Ga6TeSe2S3, sheet, uniaxial Δa/a0 = -1.6%, with a the shortest lattice vector by DFT-PBEsol => calculated band gap 1.80 eV